PBEsol+D3 gives AlAsIn3Sb3 (Pmm2) an energy of formation of -0.11 eV/atom.
MS1 predicts that K2HgSiS4 (I-42m) has an energy of formation of -0.81 eV/atom.
DFT-HSE06 predicts that W2Ru3Ag3 intermetallic (Amm2) has an energy of formation of 0.50 eV/atom.
WC gives Cs2SSe4TeV2 (P1) (remark: doubtful: it includes the strain energy of another functional's geometry) an energy of formation of -0.81 eV/atom.
r2SCAN+SOC predicts that TaMo5Rh2 intermetallic (P-4m2) (remark: doubtful: it includes the strain energy of another functional's geometry) has an energy of formation of -0.07 eV/atom.
TM gives AgNi4Sn intermetallic (F-43m) an energy of formation of -0.01 eV/atom.
DFT-r2SCAN gives AlPdPt2Ti3Zn2 (Amm2) an energy of formation of -0.76 eV/atom.
TM predicts that BaAu2Sn2 intermetallic (P21/m) has an energy of formation of -0.62 eV/atom.
MS2 predicts that CdGe2P4Pb (I-4) (remark: doubtful: it includes the strain energy of another functional's geometry) has an energy of formation of 0.10 eV/atom.
PET-OMAD-S (machine-learned potential) gives molybdenum diphosphide (C2/m) an energy of formation of -0.64 eV/atom.
DFT-PBEsol predicts that YMo2Al4 intermetallic (I4/mmm) has an energy of formation of -0.38 eV/atom.
DFT-PBEsol predicts that güggenite (Cu2MgO3) has an energy of formation of -1.27 eV/atom.
DFT-PBEsol gives the tantalum zinc carbide Ta2ZnC (R-3m) an energy of formation of -0.41 eV/atom.
rVV10 gives BiSbSe3 (P2/m) an energy of formation of -0.32 eV/atom.
vdW-DF2 predicts that MgS2Te4Zn5 (P3m1) has an energy of formation of -0.68 eV/atom.
WC predicts that the strontium lutetium oxide Sr3Lu4O9 (R3) (remark: doubtful: it includes the strain energy of another functional's geometry) has an energy of formation of -3.28 eV/atom.